{"compound": "Rb3Li3Zn2CdS6", "space_group": "F222", "method": "DFT-PBEsol", "E_form [eV per atom]": -1.13}
{"compound": "monoclinic As2Se3", "space_group": "P2_1/c", "system": "iodine-on-selenium substitution (site 2 of 3), substitution level 1/24", "experiment": "undoped As2Se3 (P21/c): band gap 2.1 eV (crystalline)", "method": "HSE06+SOC", "remark": "doubtful", "calculated maximum gap around the Fermi energy [eV]": 1.002}
{"compound": "Mo3W5N8", "space_group": "C2/m", "method": "DFT-PBEsol", "density of states N(E) averaged over approximately E_F ± 0.4 eV [states/eV per atom]": 0.359, "highest Γ-point phonon frequency of the simulation cell [cm-1]": 615.5, "E_mix (ref. MoN and WN, both P63/mmc) [meV/atom]": -0.358}
{"compound": "Co3Pt3Ni2 (0 1 0) surface", "space_group": "Immm", "system": "slab thickness = 9.3 Å", "method": "DFT (LDA)", "electron work function [eV]": 5.11}